DFT results

When a sheet of Ni5SiSe2 (I4/mmm) (2 layers) is calculated with HSEsol, the N(E) within ~0.2 eV of EF is 0.387 states/eV per atom.
We ran MACE-MPA-0 (machine-learned potential) on neutral interstitial hydrogen in IrNi2Sc4 (R-3m) (relative to the pure elements, supercell of 28 atoms) and found that its defect formation energy is -0.66 eV.
We ran HSE12s on an iridium dopant on a tantalum site (13-fold site) in SeTa2 (P4/nmm) (on 1 of 16 sublattice sites) and found that its N(E) within ~0.4 eV of EF is 0.440 states/eV per atom.
When a two-dimensional crystal of S10Sn4Zr (C2/m) (1L) is calculated with HSE06+D3(BJ) (remark: doubtful: it includes the strain energy of another functional's geometry), the formation energy from the elements is -0.70 eV/atom.